Computed values

r2SCAN run on Mo2C [Pbcn], interstitial Zn (Zn_{i}) diffusion, axes a < c < b finished: net Bader charge of the Zn atom in the transition state = 0.00 e, μ(Zn) at the transition state = 0 μB, saddle-point relaxation volume = 15.0 Å³, minimum Zn-Mo distance at the transition state = 2.26 Å, minimum Zn-C distance at the transition state = 2.46 Å
r2SCAN run on GaN, Ge-Zn pair (Ge_{Ga}–Zn_{Ga}), charge 0, atom: Zn with 4 N at 2.00 to 2.07 Å, part of the defect finished: ground-state partial charge on zinc from Bader analysis = 1.10 e